DFT results

Task: estimate the TM result for the (100) surface of YRh2Sn in I4/mmm (6.7 Å film) (remark: doubtful: it includes the strain energy of another functional's geometry).
Answer: surface energy γ 1.59 J m-2

Q: What does N12 give for a (110)-oriented surface of Sc2ZnGa in Fm-3m (11.7 Å film)?
A: The theoretical VBM–CBM gap is 0.00 eV.